Simulation summary

| Compound | System | Method | Remark | E_a,rev [eV] |
|---|---|---|---|---|
| Si_2O≡Si dangling bond near the Si(001)/HfSiO₄ interface | 0.6 Å into the Si from interface 2, the lower (001) face of Si against HfSiO4, total charge 0, reaction: Si• + H2S → Si-SH + H | LC-ωPBE | one path at one site in one model; the bonds that change differ from those named; the released atom ends up bonded, not free; not checked against measurements | 1.21 |